Within HSE06, interstitial O in amorphous In-Zn oxide (In:Zn = 5:1) (at a site where it rests at charge 0 as a peroxide ion, with O bonded to Zn at 2.05 Å, In at 2.30 Å, In at 2.37 Å, and O bonded to In at 2.12 Å, In at 2.23 Å, In at 2.39 Å, Fermi level at the conduction band minimum, against ½O2) (remark: a learned potential made the glass; not checked against measurements, and a related check on crystals missed; a single hole may be bound too weakly; one site in one model; includes a lasting rearrangement of the glass) is found to have an energy required to form the defect in charge state -1 of 0.28 eV.
Within optB88-vdW//rev-vdW-DF2, SiN(CH3)2/C54-TiSi2(131) (Si/Ti-terminated, axis convention a < b < c) (remark: the same calculation in rev-vdW-DF2 missed its lab check) is found to have a formation energy (gas-phase reference states: CH4, NH3, SiH4, H2) of -0.19 eV.
Within DD-PBE0, absorbed moisture (a single H2O, molecular or as two -OH groups) in amorphous indium-gallium-zinc oxide with a metal atom ratio of 3:2:1 (at a site beside a void where it rests at charge 0 as two hydroxyls, with O bonded to Ga at 1.85 Å, In at 2.07 Å, and O bonded to Ga at 1.98 Å, In at 2.22 Å, In at 2.53 Å, Fermi level at the conduction band minimum, against water vapour) (remark: a learned potential made the glass; not checked against measurements, and a related check on crystals missed; without dispersion; one site in one model) is found to have an energy required to form the defect in charge state 0 of -0.51 eV.
adsorbed OSiO on Si-terminated tetragonal MoSi2(112) was studied in optB88-vdW//rev-vdW-DF2 (remark: the same calculation in rev-vdW-DF2 missed its lab check; the surface itself rearranges), where its formation energy referenced to gas-phase H2O, SiH4 and H2 equals -2.75 eV.
interstitial O in amorphous In-Ga-Zn oxide (In:Ga:Zn = 4:2:3) (at a site where it rests at charge 0 as a peroxide ion, with O bonded to Ga at 1.92 Å, Zn at 2.08 Å, and O bonded to Zn at 1.94 Å, Zn at 1.99 Å, Fermi level at the conduction band minimum, against ½O2) was studied in HSE06 (remark: a learned potential made the glass; not checked against measurements, and a related check on crystals missed; a single hole may be bound too weakly; one site in one model), where its energy required to form the defect in charge state -1 equals 0.68 eV.
Within HSE06 (relaxed in HSE06), one H substituting for O in amorphous InGaZnO4 (mean over sites, E_F = E_c, versus ½O2 and ½H2) (remark: a learned potential made the glass; not checked against measurements; some of its traps are shallow in r2SCAN, and may ionise in a larger cell) is found to have an energy required to form the defect in charge state -1 of 4.67 eV.
Within optB88-vdW//rev-vdW-DF2, Si-terminated TiSi(210) (lattice constants b < c < a) with adsorbed CH2CH (remark: the same calculation in rev-vdW-DF2 missed its lab check) is found to have a formation energy w.r.t. CH4(g) + H2(g) of 1.67 eV.
Rh(CH3C(O)CHC(CH2)O)(acac) adsorbed on Rh(111) (acac: acetylacetonate) was studied in optB88-vdW//rev-vdW-DF2 (remark: the same calculation in rev-vdW-DF2 missed its lab check), where its formation energy relative to Rh(s), CH4(g), H2O(g) and H2(g) equals 8.58 eV.
Within DD-PBE0, amorphous gallium zinc oxide (Ga:Zn = 2:1 in atomic ratio) with interstitial oxygen (at a site where it rests at charge 0 as a peroxide ion, with O bonded to Ga at 1.86 Å, Ga at 1.92 Å, and O bonded to Ga at 2.04 Å, Zn at 2.11 Å, Fermi level at the conduction band minimum, against ½O2) (remark: a learned potential made the glass; not checked against measurements, and a related check on crystals missed; a single hole may be bound too weakly; one site in one model; a lower form of another sort isn't counted) is found to have an energy required to form the defect in charge state -1 of -0.85 eV.
atomic O adsorbed on Mo(110) precovered with 4.6 O per nm² (1.75 nm² cell) was studied in r2SCAN+rVV10//rev-vdW-DF2 (remark: the same calculation in rev-vdW-DF2 missed its lab check on clean surfaces), where its formation energy w.r.t. H2O(g) + H2(g) equals -1.77 eV.
adsorbed CH2OH on Cu(111) was studied in rev-vdW-DF2 (remark: this method missed its lab check), where its formation energy referenced to gas-phase CH4, H2O and H2 equals 1.86 eV.
Within r2SCAN+rVV10//rev-vdW-DF2, adsorbed CH3N(CH3)CH(O)CHN(CH3)CH3 on Co(0001) (remark: the same calculation in rev-vdW-DF2 missed its lab check) is found to have a formation energy (gas-phase reference states: CH4, NH3, H2O, H2) of 5.88 eV.
an interstitial N2 molecule in amorphous In-Ga-Zn oxide (In:Ga:Zn = 1:4:1) (at a site beside a void where it rests at charge 0 as an N2 molecule, with N bonded to Zn at 2.44 Å, and N bonded to no metal, Fermi level at the conduction band minimum, against N2 gas) was studied in HSE06 (relaxed in HSE06) (remark: a learned potential made the glass; not checked against measurements; without dispersion; one site in one model), where its energy required to form the defect in charge state 0 equals 1.11 eV.
Within RPBE//rev-vdW-DF2, adsorbed CH2C(CH)CH2O on Ru(10-15) (remark: the same calculation in rev-vdW-DF2 missed its lab check) is found to have a formation energy referenced to gas-phase CH4, H2O and H2 of 4.94 eV.
N on O's site in amorphous Ga2O3 (at an O site originally bonded to Ga at 1.82 Å, Ga at 1.84 Å, Ga at 1.89 Å, Fermi level at the conduction band minimum, against ½N2 and ½O2) was studied in HSE06 (remark: a learned potential made the glass; not checked against measurements, and a related check on crystals missed; one site in one model), where its energy required to form the defect in charge state +1 equals 5.68 eV and its energy required to form the defect in charge state -1 equals 3.26 eV.
adsorbed CH3C(C)NC on Ni(111) was studied in RPBE//rev-vdW-DF2 (remark: the same calculation in rev-vdW-DF2 missed its lab check), where its formation energy referenced to gas-phase CH4, NH3 and H2 equals 6.48 eV.